Q: What does rev-vdW-DF2 give for Ge<sub>3</sub>LaRu in I4mm?
A: The electronic density of states near the Fermi level (within about 0.4 eV) is 0.382 states/eV per atom.

Task: estimate the r2SCAN meta-GGA result for a neutral La monovacancy (VLa) in Ir<sub>2</sub>La<sub>2</sub>P<sub>3</sub>Pt<sub>2</sub> in I-4m2 (vs. pure elements, 36 atoms/cell).
Answer: ΔE<sub>f</sub> 4.5 eV